compound	case	functional	remark	reactive adsorption energy from the gas (negative if exothermic) [eV]
SiCl2 adsorbed on Si(100)-(2×1), with one OH and one H on each dimer, and every OH on the same side of the row	coverage 0.85 per nm², reacted: SiOHCl2 (with OH from the surface, on Si)	ωB97M-V//r²SCAN+rVV10	not checked against measurements; other products may be lower	-2.41
ClF3 adsorbed on α-cristobalite SiO2(101) with 4.9 Si-CH3 per nm²	coverage 0.61 per nm², reacted: split into FCl (unbound), CH3F (with CH3 from the surface, unbound) and F (on Si), 2 Cl-F bonds opened	r²SCAN+rVV10	not checked against measurements; other products may be lower	-4.85